DFT results

(100)-oriented tetragonal CoPdP surface in P4/nmm, 7.1 Å film by DFT (LDA) → work function 5.12 eV
Ta2Te2Se, neutral Te vacancy (site 1 of 2) in a sheet, 30-atom cell by DFT (PBEsol) → work function 4.80 eV
(100)-oriented orthorhombic Zr₂PtSi₂ surface in Immm, 7.6 Å film by DFT (r2SCAN) → work function 4.11 eV
Ta2NiS4 in P-3m1, sheet, 1 layer by rVV10 → work function 5.76 eV